Au3Ag2BiIn2 (Fmmm) by PET-OMat-S (machine-learned potential) (remark: doubtful: the cell and its end members may not have kept one structure) -> mixing enthalpy with respect to Pmmm Au3Ag3In2 and Pmmm Au3Bi3In2 29.20 meV/atom